First-principles data

linear response in r2SCAN run on orthorhombic SrRh2Ga3 (Cmcm) finished: EPC constant λ = 0.37
r2SCAN run on rhombohedral Ni6Ir7 (R-3m) finished: maximum local magnetic moment = 0.94 μB, magnetic polarization J = 0.00 T, abs(P(E_F)) = 0.00 %
r2SCAN+U+rVV10 run on monoclinic NaMn3Br8 (C2/m) finished: formation energy per atom = -1.20 eV/atom
r2SCAN run on (001)-oriented tetragonal La2Zr2O5Se2 surface (I4/mmm) finished: γ_surf = 0.26 J/m2